Calculated properties

When Al4PSb2As [Pm] is calculated with PBEsol, the average distance from the Al site to its 4 nearest neighbors is 2.544 angstrom.